Computed values

sphalerite (ZnS), (001) biaxial strain, ε_∥ = +3%, ε_⊥ = 0 / PBEsol / energy relative to the unstrained cell 17.54 meV/atom / mean in-plane stress, positive in tension 4.559 GPa
zircon-type ZrSiO₄, under uniaxial strain of -1.5% in the [110] direction / PET-MAD-S 1.6 (machine-learned potential) / energy relative to the unstrained cell 1.115 meV/atom / uniaxial stress, positive in tension -2.229 GPa
Ruddlesden–Popper KLaTiO₄, under biaxial strain of +2% in the (001) plane / CHGNet 0.3.0 (machine-learned potential) / energy relative to the unstrained cell 4.591 meV/atom / mean in-plane stress, positive in tension 2.259 GPa
spinel MgLu₂S₄, (001) biaxial strain, ε_∥ = +3.6%, ε_⊥ = 0 / PET-OMat-S (machine-learned potential) / energy relative to the unstrained cell 25.86 meV/atom / mean in-plane stress, positive in tension 4.508 GPa
Al₅PAs₃Sb (space group Imm2), under biaxial strain of -1.2% in the (001) plane / PET-OMat-S (machine-learned potential) / energy relative to the unstrained cell 2.220 meV/atom / mean in-plane stress, positive in tension -1.243 GPa
MgZnTe2 (space group P-4m2), +1.6% biaxial strain in the (110) plane / PET-OMAD-S (machine-learned potential) / energy relative to the unstrained cell 2.231 meV/atom / mean in-plane stress, positive in tension 0.725 GPa
GaAlO₃ (space group R3), under biaxial strain of +2.25% in the (0001) plane / PET-OMat-S (machine-learned potential) / energy relative to the unstrained cell 14.19 meV/atom / mean in-plane stress, positive in tension 10.07 GPa
CuGa₅Se₈ (space group P-42m), uniaxially strained by -3.6% along [110], zero transverse strain / PET-MAD-S 1.6 (machine-learned potential) / energy relative to the unstrained cell 9.955 meV/atom / uniaxial stress, positive in tension -3.824 GPa
ZrTiN₂ (space group R-3m), under uniaxial strain of -3.6% in the [11-20] direction / PET-OMAD-S (machine-learned potential) / energy relative to the unstrained cell 13.39 meV/atom / uniaxial stress, positive in tension -11.59 GPa
C15 ZrFe₂, under uniaxial strain of -0.75% in the [110] direction / EAM (force field) / energy relative to the unstrained cell 0.654 meV/atom / uniaxial stress, positive in tension -2.044 GPa
MgZnO₂ (space group R-3m), uniaxially strained by +2% along [1-100], zero transverse strain / PET-OMAD-S (machine-learned potential) / energy relative to the unstrained cell 3.572 meV/atom / uniaxial stress, positive in tension 5.743 GPa
Ta₂O₅ (space group Pmm2), +4.5% shear deformation between [100] and [001] / PBEsol / energy relative to the unstrained cell 5.675 meV/atom / shear stress 3.259 GPa
wurtzite ZnSe, under biaxial strain of +2.4% in the (10-10) plane / LDA / energy relative to the unstrained cell 8.930 meV/atom / mean in-plane stress, positive in tension 2.941 GPa
zinc-blende AlN, uniaxially strained by +1.5% along [111], zero transverse strain / MEAM (force field) / energy relative to the unstrained cell 2.641 meV/atom / uniaxial stress, positive in tension 5.370 GPa
In₂GaAlO₆ (space group Cm), (001) biaxial strain, ε_∥ = +3%, ε_⊥ = 0 / LDA / energy relative to the unstrained cell 17.53 meV/atom / mean in-plane stress, positive in tension 7.916 GPa
SrTaP2Cl (space group Ima2), +3.6% biaxial strain in the (001) plane / PBEsol / energy relative to the unstrained cell 20.49 meV/atom / mean in-plane stress, positive in tension 3.885 GPa
Hf₅CN₄ (space group R-3m), (0001) biaxial strain, ε_∥ = -2.4%, ε_⊥ = 0 / PET-MAD-S 1.6 (machine-learned potential) / energy relative to the unstrained cell 23.38 meV/atom / mean in-plane stress, positive in tension -13.99 GPa
MgZn₄S₅ (space group R3m), uniaxially strained by -3.6% along [11-20], zero transverse strain / r2SCAN / energy relative to the unstrained cell 10.58 meV/atom / uniaxial stress, positive in tension -4.642 GPa
Zn2GeSiN4 (space group Pc), +1.2% uniaxial strain along [001] / PET-MAD-S 1.6 (machine-learned potential) / energy relative to the unstrained cell 1.358 meV/atom / uniaxial stress, positive in tension 3.438 GPa
Ge3Si3N8 (space group Pm), -3% biaxial strain in the (001) plane / PBEsol / energy relative to the unstrained cell 25.66 meV/atom / mean in-plane stress, positive in tension -12.18 GPa
zinc-blende CdTe, under uniaxial strain of +1.2% in the [001] direction / Stillinger-Weber (force field) / energy relative to the unstrained cell 0.498 meV/atom / uniaxial stress, positive in tension 0.389 GPa
CoFe (space group Cmmm), uniaxially strained by +4.5% along [100], zero transverse strain / PBEsol (remark: doubtful) / energy relative to the unstrained cell 16.26 meV/atom
WS₂, ultrathin sheet, +1% equibiaxial in-plane strain / PBE / energy relative to the unstrained cell 2.502 meV/atom / mean in-plane stress, positive in tension 1.516 N/m
ScInN₂ (space group C2/m), uniaxially strained by +1.6% along [001], zero transverse strain / PBE / energy relative to the unstrained cell 2.812 meV/atom / uniaxial stress, positive in tension 4.815 GPa
TaMo₂N₃ (space group P-3m1), under biaxial strain of +1.5% in the (10-10) plane / PET-OMat-S (machine-learned potential) / energy relative to the unstrained cell 9.943 meV/atom / mean in-plane stress, positive in tension 10.06 GPa
TiAsCl (space group P3m1), under biaxial strain of +1% in the (0001) plane / PET-OMAD-S+D3(BJ) (machine-learned potential) / energy relative to the unstrained cell 0.645 meV/atom / mean in-plane stress, positive in tension 0.603 GPa
ZrGeSi₄N₈ (space group Pm), (001) biaxial strain, ε_∥ = -3.6%, ε_⊥ = 0 / PBE / energy relative to the unstrained cell 45.08 meV/atom / mean in-plane stress, positive in tension -17.49 GPa
Pb₂GeS₃ (space group P-3m1), under biaxial strain of +2.4% in the (0001) plane / PBEsol / energy relative to the unstrained cell 7.121 meV/atom / mean in-plane stress, positive in tension 2.027 GPa
Ti2TaWCo8 (space group R3m), +2% biaxial strain in the (0001) plane, other dimensions held / SevenNet-0 (machine-learned potential) / energy relative to the unstrained cell 13.72 meV/atom / mean in-plane stress, positive in tension 8.491 GPa
K₂Zn₆O₇ (space group P4₂/mnm), under biaxial strain of -0.8% in the (001) plane / PBEsol / energy relative to the unstrained cell 0.869 meV/atom / mean in-plane stress, positive in tension -1.163 GPa
WMo (space group Cmmm), (001) biaxial strain, ε_∥ = +2%, ε_⊥ = 0 / PBE / energy relative to the unstrained cell 23.96 meV/atom / mean in-plane stress, positive in tension 11.55 GPa
rock-salt SnTe (space group Fm-3m), under biaxial strain of +1% in the (110) plane / PBEsol / energy relative to the unstrained cell 1.562 meV/atom / mean in-plane stress, positive in tension 0.905 GPa